Within DFT (r2SCAN), Ti6Co7Al16 in Fm-3m is found to have a volume of 14 Å³/atom.
NiRe2O8 in P-3m1 was studied in r²SCAN+U+rVV10, where its volume equals 15 Å³/atom.